Ga3In2Sb5 in R3m
functional: PET-OMAD-S (machine-learned potential)
remark: without LO-TO splitting
highest zone-center phonon: 209 cm⁻¹

Pt2LiZn in P4/mmm
functional: PET-OMAD-S (machine-learned potential)
remark: without LO-TO splitting
highest zone-center phonon: 461 cm⁻¹

CdHg3STe3 in Pmm2
functional: LDA
remark: without LO-TO splitting
highest zone-center phonon: 247 cm⁻¹

MoS2, free-standing 2D crystal, in-plane uniaxial ε = +1.6%, ⊥ shortest lattice translation
functional: PBEsol
remark: without LO-TO splitting
highest zone-center phonon: 470 cm⁻¹

NbAl5 in P-3m1
functional: PET-MAD-S 1.6 (machine-learned potential)
remark: without LO-TO splitting
highest zone-center phonon: 376 cm⁻¹

ordered Zr0.5Hf0.5N in P4/mmm
functional: PBEsol
remark: without LO-TO splitting
highest zone-center phonon: 526 cm⁻¹

BiTeCl, free-standing 2D crystal, uniaxially strained by +1.6% along a shortest lattice vector
functional: PBE+D3
remark: without LO-TO splitting
highest zone-center phonon: 186 cm⁻¹

CdSe in Fm-3m
functional: MACE-MPA-0 (machine-learned potential)
remark: without LO-TO splitting
highest zone-center phonon: 76 cm⁻¹
expt.: CdSe (wurtzite, P63mc): zone-centre TO phonon = 166 cm⁻¹ (single crystal, A1)